compound & space group & case & theory & remark & theoretical electronic band gap [eV] & expt. \\
\hline
ordered Zr$_{0.5}$Ti$_{0.5}$VN$_{2}$ & P2/m, monoclinic & +2.4% biaxial strain in the (001) plane & PBE & doubtful & 0.00 & - \\
BiSbSe3 & - & sheet & HSE03 & - & 1.03 & - \\
Ga1 O4 Sc1 Zn1 & R3m, rhombohedral & on the lattice of InGaZnO4 & PBEsol & - & 2.20 & - \\
matlockite-type BaFCl & P4/nmm, tetragonal & at 0.5 GPa & r2SCAN & - & 5.94 & - \\
ordered Mg$_{0.5}$Zn$_{0.5}$Te & R3m, rhombohedral & - & GW (G₀W₀@PBE) & - & 2.41 & - \\
tricobalt tetrasulfide (Co$_{3}$S$_{4}$) & Fd$\bar{3}$m, cubic & -1% biaxial strain in the (001) plane & PBE & - & 0.00 & - \\
Nb1 Si2 Ti1 & Cmmm, orthorhombic & - & PBE+SOC & - & 0.00 & - \\
Al1 As1 Bi1 In1 & Pmm2, orthorhombic & -1% biaxial strain in the (100) plane & r²SCAN0 & doubtful: the step to a band edge, which was taken from another method's bands, may not hold here & 0.00 & - \\
BaSrZrRuO6 & Pmmm & - & r2SCAN & - & 0.00 & - \\
Al1 Mg1 O4 Sc1 & R3m, rhombohedral & - & PBEsol & - & 2.83 & - \\
ordered InSe$_{0.75}$S$_{0.25}$ & P3m1, trigonal & -2% biaxial strain in the (0001) plane & HSE06 & - & 1.57 & - \\
cubic CsO$_{4}$Cl & - & - & r2SCAN & - & 5.88 & - \\
ZrTiSi4 & F222 & +2.4% uniaxial strain along [100] & PBEsol & - & 0.00 & - \\
Ga1 O4 Y1 Zn1 & R3m, rhombohedral & -0.8% biaxial strain in the (10-10) plane & PBE & - & 2.20 & - \\
ordered ZnSe$_{0.5}$Te$_{0.5}$ & P2/m, monoclinic & on the lattice of Mn2SeTe & WC & - & 0.00 & unstrained ZnSe0.5Te0.5 (alloy, F-43m): band gap 2.3 eV \\
Cu1 F4 In1 & C2/m, monoclinic & -1.6% biaxial strain in the (001) plane & PBEsol & doubtful: the gap is so narrow that the bands may be crossed or inverted & 0.06 & - \\